Simulation summary

When HF adsorbed on the Ir(111)(2×2)-O surface with O in fcc hollows at 1/4 ML (0.98 intact molecules per nm²) is calculated with r2SCAN+rVV10 (remark: not checked against measurements; at best metastable, as a reacted form is lower in r2SCAN+rVV10), the energy of adsorption, negative when adsorption is favorable is -0.39 eV.

We ran PBEsol + Boltzmann transport with a constant relaxation time on BaPdSi (barium palladium silicide) (No. 198) (r2SCAN-optimized geometry) (remark: the same calculation in r2SCAN missed its lab check on Hall coefficients for a constant mean free path) and found that its ordinary low-field Hall coefficient R$_{H}$ at 295 K (negative for electrons) is 12.7 ×10⁻¹⁰ m³/C.

We ran LAK on r2SCAN geometries on an O atom (bonded to 1 In and 2 Ga; 1.50 Å from the defect) at interstitial H (charge +1; as a hydroxyl; nearest metals Ga at 2.4 Å, Ga at 2.5 Å, In at 2.5 Å, In at 2.6 Å and Ga at 3.1 Å) in amorphous oxide of In and Ga in the atomic ratio 1:1 (remark: such values missed their lab check; a learned potential made the glass) and found that its ¹⁷O NMR quadrupolar coupling parameter C_Q is 3.03 MHz.

When ZnCl on the (111) surface of nickel is calculated with r2SCAN+rVV10//rev-vdW-DF2 (remark: the same calculation in rev-vdW-DF2 missed its lab check), the E$_{f}$ [reference phases: Zn(s), HCl(g), H$_{2}$(g)] is -1.59 eV.

We ran r2SCAN+rVV10 on an unsupported 12-cation-layer HfO$_{2}$ (011) slab cleaved from the monoclinic P21/c phase (no adsorbates) (remark: not checked against measurements) and found that its surface excess stress parallel to the cell edge of length 5.09 Å (positive values indicate tension) is -1.64 N/m, its tension-positive surface stress at right angles to the cell's 5.09 Å side is 2.11 N/m and its absolute off-diagonal component of the surface stress tensor, with one axis along the 5.09 Å cell edge is 0.29 N/m.

When gaseous NbCl5(AsH3)⁻ (doublet, anion of: (arsine)pentachloroniobium) is calculated with ωB97X-D3(BJ), the energy of zero-point vibrations is 0.850 eV.

We ran optB88-vdW//rev-vdW-DF2 on SiH$_{3}$OCH(CH$_{2}$N(CH$_{3}$)$_{2}$)(CH$_{3}$)_ad → dmap_ad + SiH$_{3}$_ad at the (111) surface of NiSi$_{2}$ (Si-terminated) (dmap: 1-dimethylamino-2-propoxide) (remark: not checked against measurements) and found that its reaction energy relative to isolated adsorbed species, without coadsorbate interactions is -0.91 eV.

We ran rev-vdW-DF2 on Ru(C5H7O2)3 adsorbed on O-modified Ru(0001) (5.0 O adatoms per nm²) (1.59 nm² cell, acac: acetylacetonate) and found that its d$_{min}$(H–Ru), adsorbate H to surface Ru is 1.90 Å, its d$_{min}$(C–Ru), adsorbate C to surface Ru is 2.17 Å, its d$_{min}$(O–Ru), adsorbate O to surface Ru is 2.01 Å, its length of the longest C-H bond within the adsorbed species is 1.16 Å, its d$_{max}$(C-C) within the adsorbate is 1.52 Å and its length of the longest Ru-O bond within the adsorbed species is 2.09 Å.

We ran r2SCAN on off-center Cl on the Al site in Zr-Al compound ZrAl (No. 63) (remark: not checked against measurements) and found that its formation energy relative to the most stable Cl site in the extreme Zr-rich limit, where a native defect has zero formation energy is 0.00 eV, its formation energy relative to the most stable Cl site in the extreme Al-rich limit, where a native defect has zero formation energy is 0.00 eV and its formation energy relative to the most stable Cl site, at the midpoint of the chemical potential range is 0.00 eV.

We ran LAK with a full core hole on r2SCAN geometries on an O atom (neighbours Ga at 1.83 Å (which has 4 O), In at 2.11 Å (5 O), In at 2.14 Å (6 O)) in amorphous mixed oxide of indium, gallium and zinc in the atomic proportions 10:1:1 (quenched sample no. 4, free of defects, convolved with a 1 eV broadening function, energies calibrated on the observed peak of ZnO) (remark: such values missed their lab check; a learned potential made the glass) and found that its rising-edge energy at 0.25 Mb in the O K-edge absorption spectrum is 531.78 eV, its intensity-weighted mean energy of the O K-edge absorption (528–548 eV) is 538.30 eV, its O K-edge XAS peak position (1st of 3 peaks) is 533.8 eV, its hν at the 2nd of 3 O K-edge absorption maxima is 536.9 eV and its O K-edge XANES peak position (peak 3 of 3) is 539.8 eV.

When an O atom (bonded to 2 In, 1 Ga and 1 Zn at 1.88 to 2.17 Å) in InGaZnO$_{4}$ (amorphous) (defect-free, melt-quenched sample 1) is calculated with r2SCAN with semicore states (remark: such values missed their lab check; a learned potential made the glass; the sign means little, as η is near 1), the ¹⁷O NMR quadrupolar coupling parameter C_Q is -1.85 MHz.

When an O atom (bonded to 1 H at 1.00 Å and 2 Si at 1.74 Å; bonded to the added H; 2.6 Å into the amorphous SiO2 from the interface) at interstitial H (charge +1; 3.0 Å into the amorphous SiO2 from the interface) in a stack of SiO$_{2}$/Si$_{0.75}$Ge$_{0.25}$(110) strained to Si is calculated with HSE06 (remark: one small model of the interface), the ground-state O partial charge from intrinsic atomic orbitals is -0.76 e.